Computed values

Calculations on monoclinic Sn4Rb2Cl5Br5 [Cm, No. 8] with PBE yield an electron effective mass of 0.58 electron masses.
With r²SCAN+rVV10, we obtain for Zr substituting for Sn in SnPtSe4 [P2/m] (1 in 4) a density of states within about 0.4 eV of the Fermi level of 0.067 states/eV per atom.
With r2SCAN, we obtain for a monoclinic ReVSi4(100) slab [C2/m, No. 12] (11.5-Å-thick slab) (remark: doubtful: it includes the strain energy of another functional's geometry) a surface energy of 2.5 J/m².
With PBE, we obtain for monoclinic VZrHfTe6 [Cm, No. 8] a density of states within about 0.2 eV of the Fermi level of 0.550 states/eV per atom, a spin polarisation near the Fermi level of 57.77 % and a largest spin moment on one atom of 2.056 μB.
With PBE+D3(BJ), we obtain for TaWMoS6 [Cm] a formation energy of -1.0 eV per atom.
With PBEsol, we obtain for a (001) film of HfTa2Si6 (about 13 Å thick ({0001} on the underlying hexagonal axes)) (remark: doubtful) a density of states within about 0.2 eV of the Fermi level of 0.443 states/eV per atom.
With PBE, we obtain for Zn substituting for Al in θ-Al2Cu [I4/mcm] (1 in 16) a lattice constant a of 6.074 Å, a lattice constant c of 4.870 Å, a mean distance from the doped site to its 15 nearest neighbours of 2.948 Å and a change in volume per atom of -0.106 %.
With PBEsol, we obtain for a monoclinic SnSi3CGe3(010) slab [Cm, No. 8] (7.7-Å-thick slab) (remark: doubtful: the gap is so narrow that the bands may be crossed or inverted) a calculated smallest direct gap of 0.121 eV.
Calculations on a tetragonal Nb2TaC3(001) slab [I4/mmm, No. 139] (13.5-Å-thick slab) with r2SCAN yield a work function of 3.5 eV.
Calculations on AlGe10Si [P1] (middle pair) with WC (remark: doubtful: it includes the strain energy of another functional's geometry) yield an interaction energy of the pair (negative for attraction) of 0.094 eV.
Calculations on the point defect Ru_Re in B20 ReSi (on 1 of 16 sublattice sites) with PET-OMat-S (machine-learned potential) yield a substitution energy of -0.6 eV.
With PBE, we obtain for orthorhombic Be2MgB2O6 [Pnnm, No. 58] (remark: doubtful: it includes the strain energy of another functional's geometry) a formation energy of -2.3 eV per atom.
With WC, we obtain for a trigonal In6AsP2Sb3(10-10) slab [P31m, No. 157] (20.1-Å-thick slab) an ionization energy of 4.5 eV.
Calculations on a (100) film of MnNbGe4 (film thickness ca. 8 Å, Miller indices {001} referred to the underlying tetragonal lattice) with r2SCAN yield a density of states within about 0.2 eV of the Fermi level of 0.561 states/eV per atom, a spin polarisation near the Fermi level of -6.48 % and a largest spin moment on one atom of 3.035 μB.
Calculations on the neutral point defect v_S (site 1 of 3) in monoclinic Al2S3 [Cc, No. 9] (supercell size: 30 atoms, chemical potential limit: S-rich) with r2SCAN yield a formation energy of 3.2 eV.
Calculations on a sheet of CdI2-type PtSe2 (1L) with PBEsol yield an ionization energy of 5.6 eV.